Compound; Space group; System; Method; Mean distance to the closest neighbouring atom [Å]; Film thickness (nucleus to nucleus) [Å]; min. internuclear distance [Å]
CsCl-type CoSc; -; (110)-oriented surface, t_film = 13.0 Å; r2SCAN; 2.667; 11.04; 2.632
ZrScS; No. 129; (100)-oriented surface, t_film = 3.6 Å; r2SCAN; 2.573; 2.340; 2.479
CoTiSi₄; No. 166; (11-20)-oriented surface, t_film = 3.6 Å; r2SCAN; 2.283; 2.733; 2.174
Cd4HgSe5; I-4m2; (100) surface, 4.3 Å film; HSE06; 2.577; 2.704; 2.574